Computed values

Compound & Space group & Method & Result \\
\hline
MgZr5ScSn & Amm2 & r2SCAN meta-GGA & mean interatomic distance between scandium and its 12 nearest neighbouring atoms 3.172 Å \\
ScTiPd3Au4 & Cm & r2SCAN meta-GGA & mean interatomic distance between scandium and its 12 nearest neighbouring atoms 2.871 Å; mean interatomic distance between titanium and its 12 nearest neighbouring atoms 2.828 Å \\